{"formula": "AsC8La8Zn7", "sg": "#8", "xc": "r²SCAN", "ρ [g cm⁻³]": 5.97, "energy above the lowest-energy combination of other phases [meV atom⁻¹]": 43, "cohesive energy of the solid [eV atom⁻¹]": 4.83, "DOS(EF) [per eV per atom]": 0.66}
{"formula": "As2Ni2Y", "sg": "#129", "xc": "r²SCAN", "ρ [g cm⁻³]": 7.46, "energy above the lowest-energy combination of other phases [meV atom⁻¹]": 47, "cohesive energy of the solid [eV atom⁻¹]": 4.67, "DOS(EF) [per eV per atom]": 0.34}
{"formula": "strontium gallium tantalate (Sr2GaTaO6)", "sg": "#87", "xc": "r²SCAN", "ρ [g cm⁻³]": 7.05, "energy above the lowest-energy combination of other phases [meV atom⁻¹]": -36, "cohesive energy of the solid [eV atom⁻¹]": 6.17}
{"formula": "Dy2Ir2Sn", "sg": "#15", "xc": "r²SCAN", "ρ [g cm⁻³]": 12.89, "energy above the lowest-energy combination of other phases [meV atom⁻¹]": -3, "DOS(EF) [per eV per atom]": 0.66}
{"formula": "AuGe17N18Zr36", "sg": "#187", "xc": "r²SCAN", "ρ [g cm⁻³]": 7.20, "energy above the lowest-energy combination of other phases [meV atom⁻¹]": 143, "cohesive energy of the solid [eV atom⁻¹]": 6.28, "DOS(EF) [per eV per atom]": 0.40}
{"formula": "lead sesquioxide (Pb2O3)", "sg": "#14", "xc": "r²SCAN", "ρ [g cm⁻³]": 9.82, "energy above the lowest-energy combination of other phases [meV atom⁻¹]": 9, "cohesive energy of the solid [eV atom⁻¹]": 3.93, "experiment": "density 10.05 g/cm³ (monoclinic)"}
{"formula": "As8Cd7Sb8Sn8Zr", "sg": "#1", "xc": "r2SCAN+rVV10", "ρ [g cm⁻³]": 5.65, "energy above the lowest-energy combination of other phases [meV atom⁻¹]": 97, "cohesive energy of the solid [eV atom⁻¹]": 2.90, "DOS(EF) [per eV per atom]": 0.07}
{"formula": "O5S2Tb2Ti2", "sg": "#139", "xc": "r²SCAN", "ρ [g cm⁻³]": 5.65, "energy above the lowest-energy combination of other phases [meV atom⁻¹]": -39}